Relaxed structures from a DFT study of Ga on Si's site near the interface of SiO2 on the polar faces of GaN

They can include metastable forms and reference structures, such as a clean host or a free molecule. Learned potentials proposed many of the starting structures, and made any amorphous part.

A periodic cell (Ga80H6N75O73Si32, net moment 1 μB), relaxed in r2SCAN:
266
Lattice="11.4786 0 0 -0.4415 11.4701 0 0.483 -0.349 25.1699" pbc="T T T"
N 2.294 8.851 0.433
N 8.45 7.206 0.504
N 4.586 11.114 0.602
N 9.372 4.184 0.697
N 6.24 4.882 0.743
N 3.215 5.734 0.713
N 0.109 6.482 0.711
N 5.402 8.012 0.684
N 1.879 0.461 0.848
N 1.001 3.468 0.847
N 10.7 9.563 0.825
N 7.712 10.355 0.841
N 10.305 1.189 0.906
N 7.188 1.926 0.897
N 4.101 2.722 0.965
Ga 10.244 7.735 1.25
Ga 4.064 9.348 1.216
Ga 3.709 0.882 1.348
Ga 8.005 5.435 1.263
Ga 1.872 7.063 1.261
Ga 7.188 8.549 1.323
Ga 1.02 10.089 1.317
Ga 6.749 0.113 1.384
Ga 8.968 2.432 1.436
Ga 2.755 3.997 1.433
Ga 11.114 4.74 1.358
Ga 4.989 6.203 1.369
Ga 0.555 1.703 1.501
Ga 5.871 3.186 1.523
Ga 9.445 10.889 1.492
N 1.889 7.041 3.245
N 10.241 7.77 3.24
N 4.082 9.312 3.219
N 6.743 0.115 3.344
N 3.67 0.884 3.33
N 11.138 4.718 3.317
N 8.05 5.491 3.254
N 4.977 6.25 3.312
N 7.18 8.531 3.276
N 1.013 10.064 3.28
N 0.575 1.671 3.421
N 8.942 2.432 3.389
N 5.859 3.184 3.437
N 2.758 3.971 3.367
N 9.408 10.839 3.416
Ga 3.206 5.764 3.946
Ga 0.111 6.517 3.9
Ga 8.497 7.256 3.933
Ga 5.404 8.044 3.922
Ga 2.34 8.809 3.929
Ga 10.733 9.533 3.944
Ga 1.905 0.369 3.965
Ga 10.279 1.163 4.023
Ga 7.181 1.893 4.009
Ga 4.074 2.672 4.002
Ga 0.991 3.469 3.994
Ga 9.366 4.235 3.96
Ga 6.306 4.99 3.978
Ga 7.625 10.309 3.97
Ga 4.535 11.073 3.959
N 1.892 0.366 5.92
N 7.165 1.899 5.947
N 0.991 3.449 5.926
N 9.364 4.233 5.913
N 6.296 4.987 5.926
N 3.219 5.748 5.893
N 0.12 6.51 5.874
N 8.497 7.265 5.897
N 5.417 8.036 5.897
N 2.344 8.814 5.893
N 10.74 9.541 5.898
N 7.625 10.309 5.927
N 4.54 11.076 5.926
N 10.279 1.148 5.97
N 4.07 2.678 5.955
Ga 8.93 2.438 6.534
Ga 11.144 4.719 6.527
Ga 1.899 7.024 6.505
Ga 10.263 7.774 6.536
Ga 9.406 10.801 6.54
Ga 6.748 0.113 6.575
Ga 3.648 0.876 6.562
Ga 0.59 1.658 6.56
Ga 5.851 3.201 6.559
Ga 2.744 3.979 6.558
Ga 8.044 5.497 6.586
Ga 4.974 6.255 6.568
Ga 7.181 8.532 6.57
Ga 4.104 9.299 6.574
Ga 1.009 10.065 6.574
N 1.923 7.024 8.436
N 6.761 0.116 8.539
N 3.648 0.875 8.518
N 0.605 1.644 8.516
N 8.914 2.434 8.463
N 5.841 3.204 8.51
N 2.714 3.985 8.5
N 11.142 4.695 8.47
N 4.98 6.245 8.53
N 10.256 7.772 8.493
N 7.191 8.534 8.537
N 9.426 10.783 8.49
N 8.023 5.492 8.55
N 4.119 9.299 8.552
N 1.009 10.069 8.551
Ga 10.265 1.147 8.993
Ga 0.155 6.498 9.008
Ga 7.161 1.926 9.139
Ga 4.045 2.705 9.071
Ga 9.371 4.208 9.11
Ga 2.327 8.774 9.146
Ga 1.906 0.374 9.228
Ga 0.97 3.433 9.188
Ga 6.259 4.963 9.24
Ga 3.207 5.748 9.181
Ga 8.505 7.261 9.202
Ga 5.448 7.999 9.195
Ga 10.74 9.519 9.204
Ga 7.67 10.315 9.177
Ga 4.548 11.107 9.151
N 10.227 1.153 10.867
N 0.217 6.493 10.877
N 3.988 2.734 10.957
N 9.355 4.196 11.042
N 7.133 1.933 11.104
N 3.218 5.74 11.105
N 2.362 8.776 11.097
N 7.737 10.333 11.127
N 0.895 3.396 11.206
N 8.502 7.242 11.191
N 5.467 8.013 11.196
N 10.783 9.458 11.242
N 4.553 11.119 11.162
N 1.936 0.382 11.269
N 6.214 4.931 11.254
Ga 4.119 9.3 11.486
Ga 8.94 2.405 11.593
Ga 11.105 4.806 11.614
Ga 6.817 0.131 11.746
Ga 3.744 1.023 11.75
Ga 0.428 1.542 11.723
Ga 5.715 3.101 11.739
Ga 10.344 7.568 11.67
Ga 9.536 10.886 11.687
Ga 2.708 3.974 11.799
Ga 8.015 5.42 11.777
Ga 1.888 6.974 11.797
Ga 7.238 8.582 11.873
Ga 1.083 10.02 11.914
Ga 4.909 6.243 11.957
O 11.073 0.305 13.108
O 10.639 5.957 13.079
O 4.88 2.044 13.226
H 2.706 3.93 13.324
H 1.677 6.916 13.306
O 9.325 2.029 13.371
O 6.892 0.008 13.518
O 8.195 5.201 13.559
O 7.135 8.872 13.659
O 1.425 9.758 13.668
O 4.828 6.362 13.781
Si 9.606 5.503 14.268
Si 7.056 10.295 14.444
Ga 9.992 0.717 14.595
Si 4.939 2.446 14.828
O 3.233 8.136 14.842
O 6.066 3.632 14.898
Si 2.377 9.509 14.93
O 8.558 10.736 14.895
O 10.084 4.179 15.038
O 3.482 10.713 14.951
Si 3.977 6.72 15.109
O 3.49 2.967 15.323
O 2.851 5.557 15.345
O 9.618 6.791 15.258
O 6.007 10.227 15.696
O 5.393 1.222 15.769
O 10.774 1.686 15.841
O 0.972 3.696 15.764
Si 2.516 4.101 15.96
O 7.372 5.841 16.023
Si 4.68 11.104 15.985
Si 10.926 3.263 16.085
Si 6.774 4.322 16.189
O 1.546 9.517 16.303
Si 8.53 6.93 16.438
O 4.814 6.85 16.532
O 8.195 8.505 16.653
O 7.892 3.304 16.755
O 10.517 9.897 16.841
O 5.612 4.491 17.311
Si 9.018 9.674 17.444
O 2.714 4.139 17.54
Si 0.5 9.59 17.508
O 4.181 10.822 17.496
O 10.334 3.524 17.598
O 8.108 11 17.661
Si 5.277 5.993 17.853
O 9.12 6.447 17.867
Si 8.803 3.254 18.11
O 0.503 8.168 18.305
O 0.943 10.79 18.524
O 6.606 6.499 18.676
O 8.585 1.841 18.849
Si 2.784 4.902 18.942
O 4.078 5.886 18.93
Si 4.871 -0.157 19.02
Si 8.013 0.336 18.981
O 9.371 9.218 18.974
O 6.42 0.284 19.116
O 8.272 4.391 19.15
Si 8.121 6.005 19.072
O 1.476 5.818 19.208
O 4.006 1.191 19.286
Si 0.99 7.311 19.595
Si 1.203 -0.115 20.043
O 2.936 3.694 19.987
O 4.027 10.071 20.011
O 2.255 8.081 20.239
O 1.645 1.431 20.25
Si 3.128 2.125 20.29
Si 9.437 10.118 20.328
O 8.147 11.086 20.323
O 10.698 11.123 20.445
O 8.592 6.668 20.457
O 11.235 7.133 20.653
Si 2.866 9.405 20.942
O 1.686 10.507 21.062
Si 9.777 7.386 21.296
O 9.504 8.977 21.459
O 3.938 2.188 21.686
O 5.353 0.036 22.325
O 3.242 8.948 22.465
Si 4.826 1.467 22.806
O 9.664 6.764 22.816
O 5.727 8.955 23.404
O 4.92 4.47 23.498
O 11.056 4.586 23.535
O 1.127 7.637 23.496
O 6.038 2.231 23.578
O 9.774 2.222 23.614
O 8.359 4.41 23.627
O 2.323 5.031 23.557
O 6.971 6.559 23.648
O 1.118 1.187 23.73
O 7.784 -0.248 23.802
O 4.268 6.907 23.794
O 8.314 8.635 23.818
Si 2.286 8.698 23.772
O 9.91 10.648 23.826
Ga 5.597 10.695 23.774
Ga 0.758 5.891 23.918
Si 8.525 7.05 23.931
O 1.621 10.19 23.876
O 3.7 1.009 23.953
Si 9.787 3.762 24.041
Ga 6.6 3.998 23.962
Ga 10.853 0.889 24.101
Si 3.772 5.377 24.084
Si 5.73 7.553 24.081
Si 8.441 10.167 24.238
Si 2.304 0.268 24.256
H 7.642 1.544 25.04
H 1.494 3.063 24.994
H 11.13 9.337 24.978
H 4.668 2.397 25.12

A periodic cell (Ga80H6N75O73Si32, charge -1), relaxed in r2SCAN:
266
Lattice="11.4786 0 0 -0.4415 11.4701 0 0.483 -0.349 25.1699" pbc="T T T"
N 2.297 8.864 0.426
N 8.456 7.222 0.498
N 4.591 11.126 0.59
N 9.375 4.199 0.688
N 6.245 4.897 0.732
N 3.218 5.75 0.706
N 0.112 6.496 0.703
N 5.408 8.025 0.676
N 1.884 0.476 0.839
N 1.006 3.486 0.837
N 10.706 9.578 0.816
N 7.719 10.365 0.825
N 10.31 1.203 0.894
N 7.192 1.94 0.881
N 4.105 2.74 0.951
Ga 10.249 7.75 1.248
Ga 4.068 9.361 1.21
Ga 3.717 0.898 1.338
Ga 8.01 5.45 1.259
Ga 1.874 7.077 1.257
Ga 7.194 8.562 1.318
Ga 1.024 10.105 1.314
Ga 6.756 0.126 1.371
Ga 8.971 2.447 1.425
Ga 2.758 4.013 1.429
Ga 11.117 4.755 1.353
Ga 4.992 6.217 1.365
Ga 0.56 1.721 1.49
Ga 5.875 3.201 1.513
Ga 9.45 10.903 1.482
N 8.053 5.512 3.245
N 1.891 7.059 3.237
N 10.245 7.789 3.234
N 4.085 9.33 3.208
N 6.747 0.134 3.327
N 3.677 0.905 3.315
N 11.141 4.739 3.307
N 4.979 6.269 3.303
N 7.183 8.549 3.268
N 1.017 10.083 3.272
N 0.579 1.693 3.406
N 8.945 2.453 3.373
N 5.863 3.205 3.423
N 2.762 3.993 3.359
N 9.412 10.858 3.402
Ga 3.208 5.786 3.948
Ga 0.114 6.537 3.902
Ga 8.502 7.276 3.934
Ga 5.407 8.062 3.92
Ga 2.343 8.825 3.926
Ga 10.736 9.553 3.942
Ga 1.91 0.392 3.954
Ga 10.283 1.185 4.011
Ga 7.184 1.913 4
Ga 4.08 2.693 3.995
Ga 0.994 3.49 3.991
Ga 9.371 4.255 3.956
Ga 6.309 5.01 3.974
Ga 7.628 10.329 3.961
Ga 4.54 11.093 3.952
N 1.897 0.393 5.899
N 10.281 1.175 5.947
N 7.167 1.923 5.93
N 4.076 2.705 5.939
N 0.993 3.475 5.917
N 9.369 4.258 5.901
N 6.298 5.012 5.915
N 3.219 5.776 5.891
N 0.121 6.533 5.87
N 8.501 7.29 5.895
N 5.419 8.058 5.888
N 2.345 8.83 5.884
N 10.742 9.566 5.892
N 7.625 10.332 5.908
N 4.542 11.098 5.91
Ga 8.933 2.463 6.526
Ga 11.146 4.744 6.536
Ga 1.894 7.046 6.521
Ga 10.269 7.798 6.543
Ga 9.403 10.834 6.529
Ga 6.751 0.137 6.57
Ga 3.652 0.904 6.553
Ga 0.591 1.679 6.553
Ga 5.856 3.226 6.557
Ga 2.747 4.002 6.556
Ga 8.048 5.517 6.585
Ga 4.978 6.278 6.574
Ga 7.18 8.561 6.569
Ga 4.105 9.321 6.571
Ga 1.018 10.094 6.56
N 8.913 2.465 8.44
N 6.765 0.14 8.519
N 3.654 0.911 8.495
N 0.606 1.665 8.492
N 5.85 3.236 8.497
N 2.72 4.012 8.487
N 11.146 4.724 8.473
N 8.028 5.515 8.54
N 4.981 6.271 8.532
N 1.907 7.047 8.452
N 10.261 7.806 8.502
N 7.184 8.569 8.53
N 4.115 9.322 8.536
N 1.024 10.106 8.522
N 9.415 10.828 8.465
Ga 10.262 1.19 9.007
Ga 7.168 1.951 9.143
Ga 4.056 2.737 9.067
Ga 9.373 4.222 9.129
Ga 0.147 6.513 9.052
Ga 4.55 11.137 9.137
Ga 1.916 0.409 9.224
Ga 0.977 3.445 9.187
Ga 3.205 5.772 9.189
Ga 8.487 7.286 9.177
Ga 5.441 8.031 9.203
Ga 2.323 8.805 9.155
Ga 10.747 9.594 9.156
Ga 7.673 10.351 9.19
Ga 6.268 4.988 9.252
N 10.22 1.212 10.862
N 4.006 2.776 10.947
N 9.359 4.21 11.036
N 0.162 6.521 10.953
N 7.122 1.954 11.077
N 3.201 5.771 11.107
N 2.348 8.809 11.095
N 7.748 10.365 11.137
N 4.551 11.151 11.114
N 1.963 0.416 11.243
N 0.92 3.397 11.162
N 8.495 7.283 11.17
N 5.454 8.046 11.199
N 10.794 9.561 11.164
N 6.238 4.97 11.264
Ga 10.313 7.744 11.46
Ga 4.109 9.347 11.49
Ga 3.763 1.058 11.727
Ga 0.426 1.545 11.733
Ga 8.931 2.426 11.704
Ga 5.738 3.125 11.738
Ga 11.115 4.762 11.66
Ga 9.544 10.968 11.711
Ga 6.818 0.171 11.752
Ga 2.703 3.99 11.79
Ga 8.06 5.441 11.792
Ga 1.873 7.011 11.829
Ga 7.228 8.616 11.886
Ga 1.078 10.087 11.928
Ga 4.905 6.263 11.955
O 11.163 0.288 13.065
O 4.897 2.052 13.21
H 2.709 3.932 13.313
O 11.01 5.441 13.332
H 1.72 6.956 13.337
O 8.916 2.049 13.436
O 8.354 5.274 13.546
O 6.192 11.26 13.475
O 7.153 8.784 13.682
O 1.464 9.707 13.651
O 4.818 6.311 13.781
Si 9.76 5.346 14.33
Ga 9.885 0.858 14.396
Si 7.031 10.239 14.415
O 8.521 10.784 14.723
Si 4.957 2.423 14.821
O 6.098 3.592 14.919
O 3.252 8.09 14.879
Si 2.398 9.465 14.925
O 3.504 10.663 14.943
Si 3.978 6.662 15.117
O 3.493 2.935 15.298
O 9.934 4.087 15.304
O 9.751 6.702 15.263
O 2.836 5.514 15.355
O 6.043 10.188 15.732
O 5.394 1.186 15.755
O 10.781 1.584 15.767
O 0.947 3.634 15.816
Si 2.498 4.046 15.95
O 7.457 5.747 16.039
Si 4.704 11.064 15.968
Si 10.912 3.127 16.154
Si 6.835 4.238 16.217
O 1.559 9.478 16.295
Si 8.631 6.84 16.41
O 4.843 6.774 16.528
O 8.264 8.419 16.62
O 7.883 3.183 16.841
O 10.53 9.85 16.848
O 5.659 4.429 17.327
Si 9.038 9.598 17.438
O 2.758 4.077 17.527
Si 0.518 9.563 17.496
O 4.171 10.791 17.477
O 10.373 3.294 17.71
O 8.115 10.916 17.674
Si 5.319 5.929 17.85
O 9.178 6.38 17.873
Si 8.818 3.138 18.174
O 0.534 8.156 18.327
O 0.963 10.773 18.503
O 6.648 6.436 18.678
O 8.553 1.747 18.945
Si 2.81 4.857 18.915
O 4.115 5.827 18.929
Si 4.855 -0.203 19.001
Si 8.003 0.235 18.998
O 9.384 9.133 18.972
O 6.41 0.189 19.124
Si 8.167 5.939 19.064
O 8.322 4.327 19.182
O 1.503 5.781 19.16
O 4.013 1.16 19.278
Si 1.016 7.261 19.587
Si 1.194 -0.157 20.023
O 2.92 3.657 19.978
O 3.991 10.041 20.002
O 1.659 1.377 20.269
Si 3.133 2.091 20.278
O 2.283 8.003 20.265
Si 9.449 10.049 20.311
O 8.122 10.962 20.338
O 10.677 11.101 20.394
O 8.625 6.617 20.456
O 11.271 7.051 20.654
Si 2.849 9.36 20.938
O 1.633 10.424 21.047
Si 9.813 7.331 21.287
O 9.576 8.925 21.454
O 3.951 2.179 21.671
O 5.36 0.034 22.318
O 3.243 8.948 22.471
Si 4.837 1.468 22.794
O 9.683 6.743 22.824
O 5.744 8.96 23.393
O 4.918 4.469 23.498
O 11.071 4.58 23.531
O 2.327 5.053 23.549
O 1.118 7.654 23.499
O 6.048 2.236 23.563
O 9.777 2.229 23.607
O 8.364 4.41 23.615
O 6.985 6.568 23.644
O 1.127 1.203 23.721
O 7.792 -0.241 23.79
O 4.285 6.912 23.785
O 8.337 8.645 23.796
Si 2.281 8.712 23.773
Ga 5.605 10.698 23.767
O 9.919 10.66 23.811
O 3.708 1.018 23.944
Ga 0.757 5.904 23.911
Si 8.54 7.06 23.924
O 1.622 10.206 23.869
Si 9.791 3.769 24.033
Ga 6.605 4.005 23.953
Ga 10.861 0.9 24.091
Si 3.777 5.388 24.079
Si 5.742 7.561 24.075
Si 2.311 0.283 24.25
Si 8.452 10.176 24.224
H 7.646 1.559 25.025
H 1.498 3.084 24.983
H 11.137 9.348 24.969
H 4.667 2.417 25.106

A periodic cell (Ga80H6N75O73Si32, charge -1), relaxed in r2SCAN:
266
Lattice="11.4786 0 0 -0.4415 11.4701 0 0.483 -0.349 25.1699" pbc="T T T"
N 2.304 8.867 0.423
N 8.46 7.222 0.497
N 4.595 11.129 0.594
N 9.381 4.199 0.686
N 6.25 4.897 0.733
N 3.224 5.75 0.704
N 0.118 6.497 0.702
N 5.412 8.027 0.676
N 1.888 0.476 0.837
N 1.01 3.484 0.837
N 10.71 9.578 0.814
N 7.722 10.37 0.83
N 10.315 1.205 0.894
N 7.198 1.941 0.886
N 4.11 2.738 0.955
Ga 10.254 7.751 1.249
Ga 4.073 9.363 1.213
Ga 3.718 0.898 1.345
Ga 8.015 5.45 1.26
Ga 1.88 7.079 1.257
Ga 7.199 8.564 1.319
Ga 1.029 10.104 1.312
Ga 6.759 0.128 1.38
Ga 8.977 2.448 1.429
Ga 2.763 4.012 1.428
Ga 11.123 4.755 1.353
Ga 4.998 6.218 1.365
Ga 0.564 1.719 1.495
Ga 5.88 3.201 1.516
Ga 9.455 10.904 1.485
N 8.059 5.506 3.244
N 1.897 7.056 3.236
N 10.25 7.785 3.233
N 4.091 9.327 3.209
N 6.752 0.129 3.334
N 3.678 0.9 3.32
N 11.146 4.733 3.306
N 4.986 6.265 3.302
N 7.189 8.546 3.267
N 1.021 10.079 3.27
N 0.583 1.687 3.41
N 8.951 2.447 3.377
N 5.868 3.2 3.426
N 2.766 3.987 3.357
N 9.417 10.854 3.404
Ga 3.215 5.779 3.945
Ga 0.119 6.531 3.901
Ga 8.506 7.27 3.933
Ga 5.413 8.059 3.92
Ga 2.347 8.824 3.926
Ga 10.742 9.549 3.943
Ga 1.912 0.385 3.963
Ga 10.288 1.178 4.021
Ga 7.19 1.908 4.005
Ga 4.083 2.688 3.998
Ga 0.999 3.483 3.993
Ga 9.375 4.249 3.958
Ga 6.316 5.005 3.976
Ga 7.636 10.324 3.967
Ga 4.544 11.088 3.956
N 1.897 0.381 5.91
N 7.173 1.914 5.935
N 4.077 2.695 5.942
N 0.998 3.463 5.918
N 9.372 4.247 5.902
N 6.305 5.003 5.917
N 3.228 5.763 5.886
N 0.128 6.522 5.867
N 8.505 7.279 5.891
N 5.426 8.051 5.887
N 2.35 8.829 5.882
N 10.748 9.557 5.89
N 7.636 10.322 5.915
N 4.548 11.091 5.913
N 10.286 1.163 5.959
Ga 8.939 2.452 6.535
Ga 11.149 4.73 6.533
Ga 1.907 7.039 6.505
Ga 10.271 7.79 6.538
Ga 9.414 10.818 6.549
Ga 6.759 0.126 6.572
Ga 3.654 0.893 6.557
Ga 0.595 1.672 6.567
Ga 5.859 3.216 6.556
Ga 2.749 3.993 6.56
Ga 8.055 5.509 6.59
Ga 4.984 6.27 6.57
Ga 7.189 8.549 6.574
Ga 4.111 9.313 6.572
Ga 1.015 10.081 6.577
N 1.931 7.04 8.428
N 6.773 0.124 8.52
N 3.652 0.895 8.5
N 0.609 1.659 8.51
N 8.919 2.448 8.451
N 5.847 3.221 8.495
N 2.717 4.001 8.495
N 11.145 4.705 8.469
N 8.034 5.502 8.545
N 4.989 6.262 8.525
N 10.265 7.788 8.484
N 7.199 8.551 8.533
N 4.126 9.311 8.536
N 1.016 10.084 8.543
N 9.434 10.799 8.487
Ga 10.266 1.166 9.021
Ga 0.161 6.51 9.005
Ga 7.168 1.935 9.138
Ga 4.053 2.722 9.068
Ga 9.373 4.21 9.132
Ga 4.555 11.125 9.135
Ga 1.911 0.39 9.232
Ga 0.974 3.441 9.203
Ga 6.268 4.975 9.241
Ga 3.215 5.763 9.18
Ga 8.513 7.274 9.201
Ga 5.456 8.02 9.201
Ga 2.334 8.792 9.15
Ga 10.746 9.536 9.217
Ga 7.683 10.333 9.197
N 10.221 1.182 10.877
N 0.231 6.504 10.868
N 3.993 2.755 10.95
N 7.118 1.94 11.068
N 9.358 4.202 11.056
N 3.228 5.755 11.099
N 2.37 8.798 11.094
N 7.755 10.349 11.143
N 4.554 11.142 11.111
N 0.902 3.406 11.214
N 6.223 4.946 11.248
N 8.511 7.255 11.171
N 5.473 8.036 11.197
N 10.789 9.466 11.235
N 1.949 0.398 11.251
Ga 4.129 9.335 11.489
Ga 11.107 4.82 11.61
Ga 6.826 0.156 11.748
Ga 3.754 1.034 11.721
Ga 8.926 2.405 11.697
Ga 5.732 3.105 11.73
Ga 10.353 7.581 11.667
Ga 9.562 10.921 11.728
Ga 0.418 1.531 11.756
Ga 2.713 3.987 11.796
Ga 8.027 5.434 11.777
Ga 1.898 6.996 11.788
Ga 4.921 6.259 11.949
Ga 7.256 8.592 11.886
Ga 1.075 10.051 11.925
O 11.141 0.298 13.092
O 10.644 6.018 13.06
O 4.904 2.055 13.213
H 2.733 3.948 13.322
H 1.7 6.917 13.299
O 8.841 2.047 13.432
O 6.179 11.226 13.466
O 8.19 5.316 13.567
O 7.194 8.774 13.688
O 1.477 9.732 13.655
O 4.835 6.361 13.774
Si 9.617 5.562 14.255
Ga 9.841 0.883 14.385
Si 7.033 10.228 14.415
O 8.51 10.801 14.745
Si 4.975 2.438 14.816
O 6.071 3.651 14.898
O 3.246 8.12 14.877
Si 2.403 9.501 14.932
O 10.132 4.244 15.003
O 3.506 10.701 14.966
Si 3.993 6.704 15.109
O 3.522 2.938 15.331
O 2.876 5.533 15.345
O 9.647 6.832 15.271
O 5.446 1.208 15.745
O 10.715 1.706 15.716
O 0.997 3.656 15.736
O 6.04 10.181 15.728
Si 2.533 4.071 15.944
Si 10.928 3.254 16.016
O 7.399 5.845 16.042
Si 4.725 11.09 15.971
Si 6.801 4.321 16.18
O 1.557 9.517 16.3
Si 8.547 6.952 16.435
O 4.84 6.828 16.53
O 7.917 3.302 16.739
O 8.196 8.524 16.653
O 10.522 9.892 16.835
O 5.649 4.476 17.322
Si 9.027 9.686 17.437
O 2.715 4.125 17.532
Si 0.507 9.599 17.493
O 4.214 10.837 17.49
O 10.367 3.511 17.552
O 8.12 11.013 17.653
Si 5.303 5.977 17.851
O 9.141 6.482 17.87
Si 8.843 3.254 18.078
O 0.516 8.184 18.309
O 0.946 10.802 18.512
O 6.623 6.488 18.69
O 8.616 1.852 18.843
Si 2.793 4.9 18.923
O 4.095 5.873 18.921
Si 4.894 -0.143 19.009
Si 8.033 0.352 18.97
O 9.378 9.228 18.971
O 6.439 0.308 19.123
O 8.325 4.395 19.126
Si 8.149 6.006 19.063
O 1.492 5.827 19.196
O 4.019 1.2 19.28
Si 1.009 7.32 19.588
Si 1.213 -0.111 20.031
O 2.937 3.701 19.983
O 4.046 10.086 20.005
O 1.658 1.434 20.248
O 2.28 8.083 20.234
Si 3.139 2.132 20.279
Si 9.448 10.127 20.32
O 8.162 11.1 20.317
O 10.712 11.129 20.446
O 8.616 6.662 20.458
O 11.259 7.141 20.655
Si 2.884 9.414 20.93
O 1.698 10.508 21.047
Si 9.795 7.393 21.288
O 9.517 8.983 21.451
O 3.951 2.2 21.675
O 5.362 0.047 22.322
O 3.255 8.962 22.458
Si 4.837 1.481 22.797
O 9.682 6.779 22.815
O 5.74 8.969 23.396
O 4.929 4.483 23.491
O 11.067 4.6 23.525
O 2.333 5.05 23.547
O 1.138 7.654 23.488
O 6.05 2.246 23.566
O 9.787 2.238 23.602
O 8.369 4.421 23.614
O 6.984 6.575 23.641
O 1.128 1.201 23.717
O 7.794 -0.234 23.79
O 4.282 6.921 23.785
Si 2.298 8.715 23.764
O 8.326 8.651 23.808
Ga 5.606 10.709 23.772
O 9.919 10.664 23.813
O 3.708 1.028 23.943
Ga 0.767 5.909 23.912
Si 8.539 7.067 23.925
O 1.633 10.207 23.863
Si 9.797 3.777 24.032
Ga 6.61 4.013 23.956
Ga 10.863 0.904 24.092
Si 3.783 5.392 24.077
Si 5.743 7.568 24.075
Si 2.314 0.285 24.248
Si 8.452 10.183 24.23
H 7.651 1.558 25.029
H 1.503 3.079 24.983
H 11.14 9.349 24.968
H 4.674 2.411 25.11
